Computed values

Formula; Symmetry; Method; Formation enthalpy [eV atom⁻¹]
BaSrAsI; P6_3mc; r²SCAN; -1.72
MgPd3S6; C2/m; rev-vdW-DF2; -0.50